Q: What does r²SCAN give for Ge2 Mn6 Sn4 Zr1 (space group P6/mmm)?
A: The field gradient Vzz (Zr) is -1.81 ×10²¹ V/m², the field gradient's asymmetry (Zr) is 0.00, the quadrupole coupling size (Zr) is 7.70 MHz, the highest NQR line (Zr) is 2.31 MHz, the field gradient Vzz (Mn) is -4.28 ×10²¹ V/m² and the field gradient's asymmetry (Mn) is 0.76.

Q: What does r2SCAN+rVV10 give for C6H12CoN8O8 (space group P-1)?
A: The field gradient Vzz (Co) is -14.8 ×10²¹ V/m², the field gradient's asymmetry (Co) is 0.35, the quadrupole coupling size (Co) is 150 MHz and the highest NQR line (Co) is 31.8 MHz.

Q: What does r2SCAN+rVV10 give for Mo1 Se4 W1 (space group P-3m1)?
A: The field gradient Vzz (W) is -17.5 ×10²¹ V/m², the field gradient's asymmetry (W) is 0.00, the field gradient Vzz (Mo) is -7.11 ×10²¹ V/m², the field gradient's asymmetry (Mo) is 0.00, the quadrupole coupling size (Mo) is 3.78 MHz and the highest NQR line (Mo) is 1.13 MHz.

Q: What does r²SCAN give for Ge1 In3 O6 (space group Cmc21)?
A: The field gradient Vzz (Ge) is 5.95 ×10²¹ V/m², the field gradient's asymmetry (Ge) is 0.34, the quadrupole coupling size (Ge) is 28.2 MHz and the highest NQR line (Ge) is 4.65 MHz.

Q: What does r²SCAN give for Al1 Mo4 Ti1 (space group C2/m)?
A: The field gradient Vzz (Ti) is 1.26 ×10²¹ V/m², the field gradient's asymmetry (Ti) is 0.15, the quadrupole coupling size (Ti) is 7.51 MHz, the highest NQR line (Ti) is 1.61 MHz, the field gradient Vzz (Al) is -0.96 ×10²¹ V/m² and the field gradient's asymmetry (Al) is 0.75.

Q: What does r²SCAN give for C2 N1 O1 Sc4 (space group I-4m2)?
A: The field gradient Vzz (O) is -0.06 ×10²¹ V/m², the field gradient's asymmetry (O) is 0.00, the quadrupole coupling size (O) is 0.039 MHz, the highest NQR line (O) is 0.012 MHz, the field gradient Vzz (N) is -0.17 ×10²¹ V/m² and the field gradient's asymmetry (N) is 0.00.

Q: What does r2SCAN+U give for YCrUO6 (space group P-31c)?
A: The field gradient Vzz (Y) is -1.25 ×10²¹ V/m², the field gradient's asymmetry (Y) is 0.00, the field gradient Vzz (Cr) is -0.45 ×10²¹ V/m², the field gradient's asymmetry (Cr) is 0.00, the quadrupole coupling size (Cr) is 1.64 MHz and the highest NQR line (Cr) is 0.821 MHz.

Task: estimate the r²SCAN result for garnet-type Ca3In2Si3O12.
Answer: field gradient Vzz (Ca) -3.25 ×10²¹ V/m², field gradient's asymmetry (Ca) 0.43, quadrupole coupling size (Ca) 3.20 MHz, highest NQR line (Ca) 0.673 MHz, field gradient Vzz (In) 4.28 ×10²¹ V/m² and field gradient's asymmetry (In) 0.00